r²SCAN+U gives Li6NiFeC2O14P2 [Pm] a MFA critical temperature T_c of 17 K and a Curie–Weiss temperature of -13 K.
r²SCAN+rVV10 predicts that Bi2K8Te [Immm] has a K–Te nearest-neighbor distance of 3.49 Å, a shortest K–K distance of 3.55 Å and a K–Bi nearest-neighbor distance of 3.61 Å.